tantalum pentoxide in Pmm2, No. 25, +3% shear strain between [100] and [001] | PBEsol | mean distance to the nearest neighbour 1.931 Å | shortest distance from Ta to its first shell of neighbours 1.919 Å | longest distance from Ta to its first shell of neighbours 2.329 Å
Nb2W2CN in P4mm | PBEsol | resistivity times mean free path, ρλ (along c) 20.60 10⁻¹⁶ Ω m²
Sn4Se5S3 in Cm, +0.5% uniaxial strain along [100] | HSE06@PBE | calculated smallest direct gap 1.039 eV
Ru4GeSi in P-6m2, No. 187 | PBEsol | formation energy 0.0 eV/atom
NbNiAl2 in I-4m2, No. 119, +1.5% biaxial strain in the (001) plane | PBEsol | density of states within about 0.2 eV of the Fermi level 0.842 states/eV per atom | energy relative to the unstrained cell 4.076 meV/atom | mean in-plane stress, positive in tension 3.050 GPa
MgHgZn2O4 in P3m1, No. 156 | PBEsol | formation energy -1.6 eV/atom
La2PbS4 in I-42d, +3% uniaxial strain along [110] | HSE06@PBE | calculated smallest direct gap 3.450 eV
Cs2SnGeBr6 in P4/m, No. 83 | PBE (remark: doubtful: it includes the strain energy of another functional's geometry) | formation energy -1.3 eV/atom